First-principles data

Compound & Symmetry & Case & Functional & Remark & Result \\
\hline
(101) tetragonal FePdOTe surface & P4/nmm & 10.5 Å film & GGA-PBEsol & doubtful: the cells may differ in a second way, such as a distortion that only some of them made, so their differences needn't come from the stated change & net moment 0.8 μB/atom \\
(11$\bar{2}$0) rhombohedral CsHSe surface & R3m & 16.8 Å film & GGA-PBEsol & - & ionization energy 4.4 eV \\
TiMo3S6Se2 & Pmm2 & neutral Mo-on-Ti antisite, 48-atom cell & OFR2 & - & density of states within about 0.4 eV of the Fermi level 0.271 states/eV per atom \\
L21 InPt$_{2}$Sc & - & - & PET-MAD-S 1.6 (machine-learned potential) & - & volume 18 Å³/atom \\